{"formula": "formation of [Au(C₂H₃O₂)(H₂O)] from [Au(H₂O)₂]⁺ and C₂H₃O₂⁻ in aqueous solution with loss of H₂O", "case": "ligand, in any protonation state: acetate", "xc": "ωB97M-V/SMD//B3LYP-D4 with no outer waters", "remark": "this method missed its lab check; the method's mean absolute error on like measurements is 8.1 log units", "log K for binding at 25 °C": 9.6, "standard-state reaction Gibbs free energy (25 °C) [kJ mol⁻¹]": -54.7}
{"formula": "aqueous ligand substitution [Ru(C₂H₇NO)(H₂O)₄]³⁺ + C₂H₇NO → [Ru(C₂H₇NO)₂(H₂O)₂]³⁺ + 2 H₂O", "case": "ligand, in any protonation state: ethanolamine", "xc": "ωB97M-V/C-PCM//B3LYP-D4 with no outer waters", "remark": "the same calculation in ωB97M-V/SMD missed its lab check", "log K for binding at 25 °C": 18.4}
{"formula": "aqueous ligand substitution [Ru(C₂H₈N₂)(H₂O)₄]³⁺ + C₂H₈N₂ → [Ru(C₂H₈N₂)₂(H₂O)₂]³⁺ + 2 H₂O", "case": "ligand, in any protonation state: ethylenediamine", "xc": "ωB97M-V/C-PCM//B3LYP-D4 with no outer waters", "remark": "the same calculation in ωB97M-V/SMD missed its lab check", "log K for binding at 25 °C": 27.7}
{"formula": "reaction [Ca(H₂O)₉]²⁺ + HO₂⁻ ⇌ [Ca(HO₂)(H₂O)₆]⁺ + 3 H₂O in aqueous solution", "case": "ligand, in any protonation state: peroxide", "xc": "r2SCAN-D4/SMD//B3LYP-D4 with no outer waters", "remark": "the same calculation in ωB97M-V/SMD missed its lab check; the method's mean absolute error on like measurements is 8.8 log units", "log K for binding at 25 °C": 11.0}
{"formula": "reaction [Ru(C₃H₄N₂)(H₂O)₅]³⁺ + C₃H₄N₂ ⇌ [Ru(C₃H₄N₂)₂(H₂O)₄]³⁺ + H₂O in aqueous solution", "case": "ligand, in any protonation state: pyrazole", "xc": "LC-ωPBE-D3(BJ)/SMD//B3LYP-D4 with no outer waters", "remark": "the same calculation in ωB97M-V/SMD missed its lab check; the method's mean absolute error on like measurements is 8.8 log units", "log K for binding at 25 °C": 8.7}
{"formula": "the aqueous equilibrium [In(H2O)6]³⁺ + C5H7O2⁻ ⇌ [In(C5H7O2)(H2O)4]²⁺ + 2 H2O", "case": "ligand, in any protonation state: acetylacetonate", "xc": "LC-ωPBE-D3(BJ)/SMD//B3LYP-D4 with no outer waters", "remark": "the same calculation in ωB97M-V/SMD missed its lab check; the method's mean absolute error on like measurements is 8.8 log units; a structure keeps a stray imaginary mode", "log K for binding at 25 °C": 20.9}
{"formula": "complexation equilibrium [Sr(H₂O)₉]²⁺ + NO₃⁻ ⇌ [Sr(NO₃)(H₂O)₈]⁺ + H₂O in water", "case": "ligand, in any protonation state: nitrate", "xc": "PBE0-D3(BJ)/SMD//B3LYP-D4 with 12 explicit outer waters", "remark": "the same calculation in ωB97M-V/SMD missed its lab check; the method's mean absolute error on like measurements is 2.2 log units", "log K for binding at 25 °C": 1.6}
{"formula": "[Cu(H₂O)₄]⁺(aq) + C₂H₂N₃⁻(aq) ⇌ [Cu(C₂H₂N₃)(H₂O)](aq) + 3 H₂O", "case": "ligand, in any protonation state: 1,2,3-triazole", "xc": "DLPNO-CCSD(T)/CBS//B3LYP-D4 plus ωB97M-V/SMD solvation with no outer waters", "remark": "the same calculation in ωB97M-V/SMD missed its lab check; the method's mean absolute error on like measurements is 9.5 log units", "log K for binding at 25 °C": 16.5}
{"formula": "the aqueous equilibrium [Ga(H2O)6]³⁺ + C3H4N2 ⇌ [Ga(C3H4N2)(H2O)5]³⁺ + H2O", "case": "ligand, in any protonation state: pyrazole", "xc": "ωB97M-V/SMD//B3LYP-D4 with no outer waters", "remark": "this method missed its lab check; the method's mean absolute error on like measurements is 8.1 log units", "log K for binding at 25 °C": 3.4, "standard-state reaction Gibbs free energy (25 °C) [kJ mol⁻¹]": -19.2}
{"formula": "the aqueous equilibrium [Ni(H2O)6]²⁺ + C2H3O3⁻ ⇌ [Ni(C2H3O3)(H2O)4]⁺ + 2 H2O", "case": "ligand, in any protonation state: glycolate", "xc": "PBE0-D3(BJ)/SMD//B3LYP-D4 with no outer waters", "remark": "the same calculation in ωB97M-V/SMD missed its lab check; the method's mean absolute error on like measurements is 8.8 log units", "log K for binding at 25 °C": 7.0}
{"formula": "[Co(NO₃)(H₂O)₅]⁺(aq) + NO₃⁻(aq) ⇌ [Co(NO₃)₂(H₂O)₃](aq) + 2 H₂O", "case": "ligand, in any protonation state: nitrate", "xc": "LC-ωPBE-D3(BJ)/SMD//B3LYP-D4 with no outer waters", "remark": "the same calculation in ωB97M-V/SMD missed its lab check; the method's mean absolute error on like measurements is 8.8 log units", "log K for binding at 25 °C": 0.6}
{"formula": "[Ni(C₂H₃O₂)(H₂O)₅]⁺(aq) + C₂H₃O₂⁻(aq) ⇌ [Ni(C₂H₃O₂)₂(H₂O)₃](aq) + 2 H₂O", "case": "ligand, in any protonation state: acetate", "xc": "PBE0-D3(BJ)/SMD//B3LYP-D4 with no outer waters", "remark": "the same calculation in ωB97M-V/SMD missed its lab check; the method's mean absolute error on like measurements is 8.8 log units", "log K for binding at 25 °C": 6.2}